First-principles data

Within r2SCAN+rVV10, the reaction C2H4(g) → C2H4* (addition to dangling bonds; one C atom bonds to each site) at the two atoms of one dimer (bare Ge and bare Ge) on Cl/Ge(001)-(2×1), Cl-covered everywhere but the reaction site (2.56 nm² surface cell) is found to have a shorter of the two new C-Ge bond distances in the product of 2.02 angstrom and an interatomic distance of the longer of the two new C-Ge bonds after the reaction of 2.02 angstrom.